a-InGaZnO4 cooled at a rate of 3 × 10¹² K/s, In atom (neighbours O at 2.05, 2.07, 2.10 and 2.20 Å; nearest metal Ga at 2.98 Å; 2.12 Å from the defect) at an O vacancy (charge +1; the missing O was bonded to 2 In, 1 Ga and 1 Zn; nearest metals Ga at 1.6 Å, Zn at 2.0 Å, In at 2.1 Å, In at 2.5 Å and Zn at 3.3 Å) / HSE06 on r²SCAN geometries (remark: not checked against measurements; a learned potential made the glass; this method's Ga and In couplings were 30 to 70% too small in two measured radicals; the isotropic part lacks core polarization; this form is never the stable one in HSE06) / isotropic ¹¹⁵In hyperfine coupling: 440 MHz / principal ¹¹⁵In hyperfine value (smallest in size): 402 MHz / principal ¹¹⁵In hyperfine value (middle in size): 405 MHz / principal ¹¹⁵In hyperfine value (largest in size): 514 MHz